First-principles data

According to PBE+D3(BJ), a neutral Ga vacancy (site 1 of 2) in Ga3AlB2P6 (space group Cm) (36-atom cell) (remark: doubtful) has a net μ_spin per cell of 0.000 μB and a maximum local spin moment of 0.000 μB. According to DFT-LDA, a neutral missing N atom (next to 1 Ge and 2 Si) in tetragonal GeSi5N8 (space group I-4, tetragonal) (28-site supercell) has a net μ_spin per cell of 1 μB and a maximum local spin moment of 0.384 μB. According to DFT-LDA, a neutral missing N atom (site 2 of 6) in monoclinic ZnAl6SnN8 (space group Pm, monoclinic) (32-site supercell) (remark: doubtful) has a net μ_spin per cell of 0.340 μB and a maximum local spin moment of 0.077 μB. At the GGA-PBEsol level, a neutral Sc vacancy (site 1 of 3) in Sc6InN7 (space group C2/m) (28-atom cell) (remark: doubtful) shows a net μ_spin per cell of 0.181 μB and a maximum local spin moment of 0.044 μB. At the DFT-LDA level, a neutral missing Al atom (next to 4 As) in trigonal InAlSbAs (space group P3m1, trigonal) (36-site supercell) (remark: doubtful: the moment doesn't fit the electron count, so bands are partly filled on this k-mesh) shows a net μ_spin per cell of 1.889 μB and a maximum local spin moment of 0.351 μB. At the GGA-PBEsol level, a Zn dopant on an Al site (site 2 of 2) in rhombohedral Sc4Al3N7 (space group R-3m, rhombohedral) (x_Zn = 11.1%) (remark: doubtful) shows a net μ_spin per cell of 0.129 μB and a maximum local spin moment of 0.010 μB. According to GGA-PBEsol, a neutral Co interstitial in Ba2CoWO6 (space group Fm-3m) (30-atom cell) has a net μ_spin per cell of 8.002 μB and a maximum local spin moment of 2.419 μB. According to PBE+D3, a neutral missing Si atom (site 4 of 4) in monoclinic SnSi4C5 (space group Cm, monoclinic) (30-site supercell) has a net μ_spin per cell of 2.011 μB and a maximum local spin moment of 0.628 μB. According to rev-vdW-DF2, a Nb dopant on a Mo site (site 1 of 2) in hexagonal WMo3Se8 (space group P-6m2, hexagonal) (1 in every 9 substituted) (remark: doubtful) has a net μ_spin per cell of 0.231 μB and a maximum local spin moment of 0.051 μB. According to GGA-PBE, a Tl dopant on a Hg site in tetragonal HgAl2S4 (space group I4_1/amd, tetragonal) (1 in every 4 substituted) (remark: doubtful) has a net μ_spin per cell of 0.217 μB and a maximum local spin moment of 0.050 μB. At the vdW-DF2 level, a neutral missing Ga atom in beta-gallium(II) sulfide ((0001)-oriented, in-plane biaxial strain of +1%, supercell size 32 atoms) (remark: doubtful: the moment doesn't fit the electron count, so bands are partly filled on this k-mesh) shows a net μ_spin per cell of 0.595 μB and a maximum local spin moment of 0.096 μB. At the GGA-PBEsol level, a K dopant on a Ca site in tetragonal Na2CaOF2 (space group P4/mmm, tetragonal) (at a (001) biaxial strain of +1% (ordered structure's axes), site fraction 1/4) (remark: doubtful) shows a net μ_spin per cell of 0.999 μB. According to revTPSS, a neutral missing Al atom (site 1 of 4) in monoclinic InAl4Sb5 (space group Cm, monoclinic) (30-site supercell) (remark: doubtful) has a net μ_spin per cell of 0.994 μB. According to HSE03, a neutral F interstitial in Mo2SSe3 (space group P3m1) (24-atom cell) (remark: doubtful) has a net μ_spin per cell of 0.500 μB and a maximum local spin moment of 0.095 μB. At the GGA-PBEsol level, a neutral Te-on-Pb antisite in PbSnTe2 (space group R-3m) (28-atom cell) (remark: doubtful) shows a net μ_spin per cell of 0.009 μB. At the PBE+U level, a neutral missing Sr atom in tetragonal Sr2ZrTiO6 (space group I4/m, tetragonal) (40-site supercell) (remark: doubtful: the moment doesn't fit the electron count, so bands are partly filled on this k-mesh) shows a net μ_spin per cell of 0.504 μB and a maximum local spin moment of 0.038 μB. According to DFT-LDA, a neutral P vacancy (next to 1 B) in GaAl6BP8 (space group P-42m) (32-atom cell) (remark: doubtful: the moment doesn't fit the electron count, so bands are partly filled on this k-mesh) has a net μ_spin per cell of 0.745 μB and a maximum local spin moment of 0.162 μB. At the GGA-PBEsol level, a Ga dopant on a Si site in willemite-II silicon nitride (1 in every 12 substituted) shows a net μ_spin per cell of 0.994 μB and a maximum local spin moment of 0.070 μB. According to RPBE, a neutral Co-on-Li antisite in LiScCoH5 (space group P4/nmm) (32-atom cell) has a net μ_spin per cell of 2.001 μB and a maximum local spin moment of 1.481 μB. At the GGA-PBEsol level, a neutral missing Se atom in scheelite-type calcium selenate (24-site supercell) shows a net μ_spin per cell of 2 μB and a maximum local spin moment of 0.341 μB. According to PBE+D3(BJ), a neutral H vacancy (site 1 of 2) in Mg3H4O5 (space group P-3m1) (48-atom cell) has a net μ_spin per cell of 1.006 μB and a maximum local spin moment of 0.512 μB. According to GGA-PBEsol, a Mo dopant on a Ta site (site 3 of 3) in orthorhombic Ta3VO10 (space group Amm2, orthorhombic) (1 in every 9 substituted) has a net μ_spin per cell of 1 μB and a maximum local spin moment of 0.519 μB. At the GGA-PBEsol level, a Ge dopant on a P site (next to 2 Cd and 2 Ta) in orthorhombic Cd2GaTaP4 (space group Pmm2, orthorhombic) (1 in every 16 substituted) (remark: doubtful: the moment doesn't fit the electron count, so bands are partly filled on this k-mesh) shows a net μ_spin per cell of 0.720 μB and a maximum local spin moment of 0.072 μB. According to GGA-PBEsol, a neutral missing Mg atom in orthorhombic MgVCrO4 (space group Imma, orthorhombic) (28-site supercell) has a net μ_spin per cell of 6.001 μB and a maximum local spin moment of 2.673 μB.